First-principles data

- clean Si(001)-2×1, band of the symmetric Sn-H stretch of SnH3 bonded to Ge (one mode per cell) at the reacting site after the step SnH4(g) → SnH3* + H* (at neighbouring atoms of two dimers in one row (bare Ge and bare Ge)), 2.4 nm² cell: rev-vdW-DF2 (remark: not checked against measurements; the product may have lower forms) per-cell infrared absorption intensity for light polarized normal to the surface 24 km/mol
- clean Ru(0001) surface, band of the rock of CH3 bonded to three Ru (the higher in wavenumber of 2 such; one mode per cell) at the reacting site after the step AlMe2(OiPr) → AlMe(OiPr)* + Me*, lateral cell size 1.0 nm²: rev-vdW-DF2 (remark: not checked against measurements; the product may have lower forms) per-cell infrared absorption intensity for light polarized normal to the surface 0.5 km/mol
- amorphous InGaZnO4 surface model (OH coverage = 6.9 nm⁻²), band of the bend of OH bonded to Si (one mode per cell) at the reacting site after the step O-SiH3* + H2O → O-SiH2(OH)* + H2 (earlier: SiH3(NiPr2) binds at O-H and loses NiPr2 as HNiPr2), lateral cell size 1.2 nm²: GGA-PBEsol (remark: not checked against measurements; one small patch, and a learned potential made the glass; the product may have lower forms) per-cell infrared absorption intensity for light polarized normal to the surface 1.8 km/mol
- SiO2(101) (α-cristobalite, 4.9 single silanols/nm²), band of the antisymmetric C-H stretch of CH2 bonded to C and N (one mode per cell) at the reacting site after the step O-H* + Hf(NEt2)4 → O-Hf(NEt2)3* + HNEt2, lateral cell size 1.6 nm²: r2SCAN+rVV10 (remark: not checked against measurements; the product may have lower forms) per-cell infrared absorption intensity for light polarized normal to the surface 0.0 km/mol
- hydroxyl-terminated α-Al2O3(0001) (15.3 μ-OH/nm²), band of the Al-O stretch of OH bonded to two Al and Ru (one mode per cell) at the reacting site after the step O-H* + RuCp2 → O-Ru(C5H5)* + CpH, lateral cell size 1.4 nm²: rev-vdW-DF2 (remark: not checked against measurements; the product may have lower forms; less sure, as it couples to atoms that were held) per-cell infrared absorption intensity for light polarized normal to the surface 64 km/mol
- bare monoclinic ZrO2(-111), band of the rock of CH3 bonded to N (the highest in wavenumber of 3 such; one mode per cell) at the reacting site after the step SiMe3(NMe2) → SiMe3* + NMe2*, 1.3 nm² cell: r2SCAN+rVV10 (remark: not checked against measurements; the product may have lower forms) per-cell infrared absorption intensity for light polarized normal to the surface 4.8 km/mol
- Si0.5Ge0.5(100) with OH on the Si atom and H on the Ge atom of every dimer, alternating sides along the row, band of the Si-O stretch of OH bonded to Si (mixed with the bend of OH bonded to Si; motion of the slab's own bonds; the higher in wavenumber of 2 such; 3 modes per cell), lateral cell size 1.2 nm²: r2SCAN+rVV10 (remark: not checked against measurements; one random arrangement of the alloy) per-cell infrared absorption intensity for light polarized normal to the surface 5.5 km/mol
- p(2×2)-O on Ir(111) at a quarter monolayer in fcc hollows, band of the scissor of CH2 bonded to C and Ir (one mode per cell) at the reacting site after the step Ru(EtCp)2 → C14H17Ru* + H* (Ru(EtCp)2 dissociates at a C-H bond of an ethyl's CH3), lateral cell size 1.0 nm²: GGA-PBEsol (remark: not checked against measurements; the product may have lower forms) per-cell infrared absorption intensity for light polarized normal to the surface 0.1 km/mol
- (0001)-oriented β-Si3N4 with 6.0 NH2 and 6.0 NH surface species per nm², band of the antisymmetric N-H stretch of NH2 bonded to Hf (the lower in wavenumber of 2 such; one mode per cell) at the reacting site before the step N-HfCl(NH2)2* + NH3 → N-Hf(NH2)3* + HCl (earlier: HfCl4 binds at N-H and loses Cl as HCl, then NH3 replaces the grafted group's Cl with NH2, releasing HCl (twice)), lateral cell size 1.5 nm²: GGA-PBEsol (remark: not checked against measurements; rough, from few k-points) absolute IR intensity A per cell (E ∥ surface, both directions summed) 1.9 km/mol
- clean Mo(110) surface, band of the antisymmetric N-H stretch of NH2 bonded to two Mo (one mode per cell) at the reacting site before the step NH2* → NH* + H* (earlier: NH2 is adsorbed alone), lateral cell size 1.1 nm²: rev-vdW-DF2 (remark: not checked against measurements) per-cell infrared absorption intensity for light polarized normal to the surface 0.0 km/mol
- Si2N2O (amorphous surface, NH2: 1.7 nm⁻², OH: 3.4 nm⁻², NH: 3.4 nm⁻²), band of the O-H stretch of OH bonded to Si (one mode per cell), lateral cell size 1.2 nm²: r2SCAN+rVV10 (remark: not checked against measurements; one small patch, and a learned potential made the glass) per-cell infrared absorption intensity for light polarized normal to the surface 3.6 km/mol
- bare (-111) surface of monoclinic HfO2, band of the antisymmetric C-H stretch of CH3 bonded to N (the highest in wavenumber of 3 such; 2 modes per cell) at the reacting site after the step SiMe2(NMe2)2 → SiMe2(NMe2)* + NMe2*, lateral cell size 1.3 nm²: GGA-PBEsol (remark: not checked against measurements; the product may have lower forms; rough, from few k-points) absolute IR intensity A per cell (E ∥ surface, both directions summed) 21 km/mol
- Ge(100)-(2×1), with one SH and one H on each dimer, and every SH on the same side of the row, band of the bend of GeH bonded to three Ge (2 modes per cell) at the reacting site after the step S-H* + MoO2Cl2 → S-MoO2Cl* + HCl, 1.3 nm² cell: GGA-PBEsol (remark: not checked against measurements; the product may have lower forms; rough, from few k-points) absolute IR intensity A per cell (E ∥ surface, both directions summed) 1100 km/mol
- bare W(110), band of the W-C stretch of CH bonded to two C and W (mixed with the skeletal bend at CH bonded to two C and three W; bend of CH bonded to two C and W; the higher in wavenumber of 2 such; one mode per cell) at the reacting site after the step RuCp2 → Ru(C5H5)* + C5H5*, 1.1 nm² cell: r2SCAN+rVV10 (remark: not checked against measurements; the product may have lower forms) per-cell infrared absorption intensity for light polarized normal to the surface 0.0 km/mol